Simulation summary

formula; method; remark; Γ-point LO phonon wavenumber [cm⁻¹]
zircon LuO₄V; r²SCAN+D3; the highest of several in any direction; 978